Calculated properties

O vacancy with added 2 H near the interface of SiO2 on relaxed Si0.25Ge0.75(001), at a depth of 0.0 Å in amorphous SiO₂ from interface 1 by r2SCAN meta-GGA (remark: one site in one model; this method missed its lab check) -> silicon-hydrogen bond length, charge state 0 1.479 angstrom, silicon–hydrogen harmonic stretching wavenumber, charge state 0 2219 cm-1, anharmonic Si–H stretching frequency, charge state 0 2149 cm-1, harmonic Si-D bond-stretching wavenumber, charge state q = 0 1597 cm-1, anharmonic stretch wavenumber of the Si-D bond, charge 0 1560 cm-1
Si vacancy with added 3 H near the interface of pseudomorphic Si0.75Ge0.25 on Si(001), z = 3.4 Å into Si₀.₇₅Ge₀.₂₅, with z = 0 at interface 1 by r2SCAN meta-GGA (remark: one site in one model; this method missed its lab check) -> silicon-hydrogen bond length, charge state 0 1.476 angstrom, silicon–hydrogen harmonic stretching wavenumber, charge state 0 2246 cm-1, anharmonic Si–H stretching frequency, charge state 0 2167 cm-1, harmonic Si-D bond-stretching wavenumber, charge state q = 0 1616 cm-1, anharmonic stretch wavenumber of the Si-D bond, charge 0 1575 cm-1
near-interfacial V_O defect with one H atom added, a-Al₂O₃ on a-SiO₂, at a depth of 0.5 Å in amorphous SiO₂ from interface 1 by r2SCAN meta-GGA (remark: one site in one model; this method missed its lab check) -> silicon-hydrogen bond length, charge state +1 1.453 angstrom, silicon–hydrogen harmonic stretching wavenumber, charge state +1 2394 cm-1, anharmonic Si–H stretching frequency, charge state +1 2334 cm-1, harmonic Si-D bond-stretching wavenumber, charge state q = +1 1722 cm-1, anharmonic stretch wavenumber of the Si-D bond, charge +1 1691 cm-1
Si dangling bond (backed by three N) after H addition, near the interface of Si₃N₄ on the polar faces of GaN, 5.1 Å into amorphous Si₃N₄ from interface 2 (N face, (0001̄), of GaN) by r2SCAN meta-GGA (remark: one site in one model; this method missed its lab check) -> silicon-hydrogen bond length, charge state 0 1.471 angstrom, silicon–hydrogen harmonic stretching wavenumber, charge state 0 2288 cm-1, anharmonic Si–H stretching frequency, charge state 0 2227 cm-1, harmonic Si-D bond-stretching wavenumber, charge state q = 0 1646 cm-1, anharmonic stretch wavenumber of the Si-D bond, charge 0 1614 cm-1